Computed values

crystal & space group & case & functional & remark & result \\
\hline
alpha-quartz SiO$_2$ & P3$_2$21, trigonal & complex formed by Sn on the Si site and As on the Si site, charge 0, spin 1/2, about C1 symmetry, nucleus: O with 1 Si at 1.63 Å and 1 As at 1.75 Å, 1.75 Å from the atom with the most spin & r2SCAN on HSE06 geometries & this charge is never the stable one & quadrupole coupling eQVzz/h of ¹⁷O -7.24 MHz; net spin on the atom (in its Voronoi cell) 0.053 electrons \\
oxygen vacancy near the Al$_2$O$_3$/Ge(001) interface & - & 0.4 Å inside the amorphous Al$_2$O$_3$ layer from interface 1, the top (001) Ge face & r2SCAN & one site in one model; one charge is only metastable; includes a wider rearrangement of the stack; the carrier is trapped on other atoms nearby; its rebonding leaves an atom further out short of a bond; the same calculation in HSE06 missed its lab check & transition level above valence band of Ge (0/-1) 0.71 eV; transition level above valence band of Ge (0/-2) 0.56 eV; transition level above valence band of Ge (-1/-2) 0.40 eV \\
clean W(110) & - & reaction CCTBA → CO* + C11H10Co2O5* (dissociative adsorption), 1.13 nm² slab cell & RPBE//r2SCAN+rVV10 & not checked against measurements; a bond of the adsorbed molecule has already changed & adsorption energy before reaction (negative if bound) -3.88 eV \\
amorphous multicomponent oxide with In, Ga and Zn cations in a mole ratio of 3:2:1 & - & In atom (bonded to 6 O at 2.09 to 2.37 Å), melt-quench model no. 8, without defects & HSE06 on r2SCAN geometries & such values missed their lab check, which had only other elements; a learned potential made the glass & quadrupole coupling C_Q of ¹¹⁵In -140 MHz \\
the reaction CH3N* → CH3* + N* on Al/Cu-terminated θ-CuAl2(101) & - & - & harmonic transition-state theory on optB88-vdW//rev-vdW-DF2 & the same calculation in rev-vdW-DF2 missed its lab check on barriers; the surface itself rearranges; a lower minimum than the products' lies just after the saddle & log10 of the backward rate constant in s⁻¹ (300 °C, per site at unit coverages) -8.3 \\
cristobalite-like GeSe$_2$ & I$\bar{4}$2d, tetragonal & Rh on the Ge site & DD-RSH-CAM & - & highest stable charge 1 e; lowest stable charge -3 e \\
HfZrO4 & Pc & C on O's site next to Ti on Hf's site, polar orthorhombic phase, Hf and Zr in alternate (001) planes, charge +2, at a 3-fold site of O, C1 symmetry, local vibrational mode: the only one & PBEsol at r2SCAN's lattice & its lab check passed, but had no case like this & harmonic wavenumber 954 cm-1 \\
[Mn(C$_4$H$_4$O$_6$)(H$_2$O)$_4$]⁺(aq) & - & octahedral, quintet, ligand bound by 1 alcohol O and 1 carboxyl O, protonated at alcohol O and carboxyl O; ligand, in any protonation state: L-tartrate & ωB97M-V/SMD//B3LYP-D4 with no outer waters & - & Wiberg bond order from Mn to the ligand's alcohol O 0.70; Wiberg bond order from Mn to the ligand's carboxyl O 0.43; lowest Wiberg bond order from Mn to water 0.15; highest Wiberg bond order from Mn to water 0.25 \\
B_C + H near the SiO$_2$/4H-SiC interface on the (11$\bar{2}$0) face & - & 4H-SiC side, 2.2 Å from interface no. 1 & HSE06 & one site in one model; a metastable level; this method missed its lab check & transition level above valence band of 4H-SiC (+1/0) 0.27 eV \\
the aqueous conversion of [Ba(NO3)(H2O)8]⁺ (capped square antiprismatic, singlet, ligand bound by 1 O) to [Ba(NO3)(H2O)7]⁺ (tricapped trigonal prismatic, singlet, ligand bound by 2 O) & - & balanced by liquid water; ligand, in any protonation state: nitrate & ωB97M-V/SMD//B3LYP-D4 with 12 explicit outer waters and a learned potential's vibrations & not checked against measurements; unsure by about 10 kJ/mol & standard Gibbs energy change at 25 °C 1.0 kJ/mol \\
Ru$_2$Al$_3$ & I4/mmm, tetragonal & Zn diffusion by exchange with a vacancy, Al-site substitutional–vacancy pair, vacancy also on the Al site & r2SCAN & not checked against measurements; an upper bound; activation energies built on it missed their lab check & migration barrier (within the (001) plane) 0.92 eV; upper bound on the migration barrier (in all three dimensions) 3.34 eV; top of the highest hop in which the guest moves (above the lowest guest-vacancy pair) 0.47 eV \\
V_N near the Si$_3$N$_4$/GaN interface on the polar faces of GaN & - & GaN(0001)/a-Si$_3$N$_4$, Ga face, interface 1, distance 1.5 Å into a-Si$_3$N$_4$ & HSE06 & one site in one model; the defect moves or rebonds away from this site; this method missed its lab check & transition level above valence band of GaN (+1/-1) 2.30 eV \\
W(CO)6 adsorbed on fluorinated anatase TiO2(101), with 5.2 terminal F and 5.2 bridging F per nm² & - & coverage 0.86 per nm², intact & r2SCAN+rVV10 & the gap nearly closes, so it's sensitive to the cell and method & deformation energy of the surface 0.02 eV; deformation energy of the adsorbate 0.01 eV; interaction energy of the deformed adsorbate and surface -0.54 eV; nonlocal dispersion term of the adsorption energy -0.38 eV \\
Ge(100)(2×1)-Cl (one Cl atop each dimer atom) with 1.6 F per nm² substituted for Cl & - & reaction Cl(surface) + HF(g) → F(surface) + HCl(g), lateral cell area of 1.28 nm² & r2SCAN+rVV10 & this method missed its lab check on metals & mean reaction energy (from zero up to this coverage) 0.34 eV; mean reaction energy (from 0.8 per nm² up to this coverage) 0.34 eV \\
fluorinated alpha-Al$_2$O$_3$(0001), 10.2 F/nm² & - & reaction Al* + F* + Si(CH3)3(OCH3)(g) → Al(OCH3)* + SiF(CH3)3(g) at a top Al atom (originally bonded to 3 F and 3 O), on a reconstructed surface, cell area 1.37 nm² & ωB97M-V//r2SCAN+rVV10 & not checked against measurements; the surface has many rebuilt forms, and lower ones may exist & reaction energy of the ligand's uptake -1.09 eV \\
bare hexagonal La2O3(0001) & - & surface O atom (bonded to 4 La; 1.1 Å below the adsorbate-free surface's top heavy atom) beside reacted SiHCl3 (split into Cl2HSi (on La and O) and Cl (on La)), coverage 0.83 per nm² & r2SCAN ΔSCF on r2SCAN+rVV10 geometries & its lab check passed, but had no case like this; the substrate's O line converged slowly; other products may be lower; a little less sure, as it converged slowly & core-level O 1s binding-energy shift (relative to the substrate's own line) -0.21 eV; final-state (screening) part of the O 1s shift (relative to the substrate's own line) 0.13 eV \\
monoclinic ZrO$_2$ & P2$_1$/c, monoclinic & complex formed by interstitial O and Nb on the Zr site, charge 0, spin 1/2, about C1 symmetry, nucleus: Zr with 7 O at 2.06 to 2.30 Å, 3.13 Å from the atom with the most spin & DD-PBE0 on HSE06 geometries & this charge is never the stable one; the isotropic part lacks core polarization & axial ⁹¹Zr hyperfine coupling b (A∥ = a + 2b) 0.22 MHz \\
(Y, Mo):HfO$_2$, antipolar orthorhombic Pbca, Y/(all cations) = 6.25%, Mo/(all cations) = 3.12% & - & cell and ions relaxed to zero stress, single Hf$_{29}$Y$_2$MoO$_{64}$ SQS cell & HSE06 on r2SCAN+rVV10 geometries & not checked against measurements & energy relative to the polar Pca21 phase -11.2 meV per formula unit \\
zinc-blende Si$_{0.5}$Ge$_{0.5}$ & F$\bar{4}$3m, cubic & Mn interstitial defect, an ordered alloy, charge 0, spin 3/2, about C3v symmetry, nucleus: Si with 4 Ge at 2.40 Å, 9.91 Å from the atom with the most spin, mean of 3 alike & HSE06 & the ground state is unsure & net spin on the atom (in its Voronoi cell) -0.002 electrons; net s spin on the atom (in its PAW sphere) -0.001 electrons \\
AlN(0001) with 8.0 × 10¹⁴ HF/cm² adsorbed on an initial termination of 75% Al–OH and 25% Al–H$_2$O & - & removal of one surface atom as AlF3(g), lateral cell area of 1.00 nm² & rev-vdW-DF2//r2SCAN+rVV10 & not checked against measurements; a rebuilt layer, which a real surface needn't reach; an upper bound; the polar slab has an unscreened field; the starting surface has a lower form & removal energy (at the easiest site found, with any ligands taken from the surface) 4.30 eV \\
reaction AlH(dmap)* → Al(dmap)* + H* on Al-terminated Ni2Al3(10-11) & - & dmap: 1-dimethylamino-2-propoxide & rev-vdW-DF2 & this method missed its lab check & activation barrier from the adsorbed reactant 0.49 eV \\
a-In-Ga-O (cation ratio In:Ga = 1:2) & - & Ga atom (bonded to 4 O at 1.81 to 1.87 Å), melt-quench model no. 8, without defects & r2SCAN & such values missed their lab check; a learned potential made the glass & quadrupole coupling C_Q of ⁷¹Ga 20.3 MHz; field-gradient asymmetry η 0.36 \\
amorphous multicomponent oxide with In, Ga and Zn cations in a mole ratio of 4:1:1 & - & Ga atom (bonded to 4 O; 2.99 Å from the defect) at an O vacancy holding two H (charge +2; as one H on metal and a hydroxyl; the missing O was bonded to 4 In; nearest metals In at 2.1 Å, In at 2.3 Å, In at 2.5 Å, In at 2.6 Å and Ga at 3.3 Å) & r2SCAN & such values missed their lab check; a learned potential made the glass & quadrupole coupling C_Q of ⁷¹Ga 11.9 MHz; field-gradient asymmetry η 0.34 \\
the aqueous conversion of [Mn(C5H7O2)(OH)(H2O)2] (distorted trigonal bipyramidal, sextet, ligand bound by 2 carbonyl O) to [Mn(C5H7O2)(OH)(H2O)] (tetrahedral, sextet, ligand bound by 2 carbonyl O) & - & balanced by liquid water; ligand, in any protonation state: acetylacetonate & PBE0-D3(BJ)/SMD//B3LYP-D4 with no outer waters & not checked against measurements & standard Gibbs energy change at 25 °C 2.6 kJ/mol \\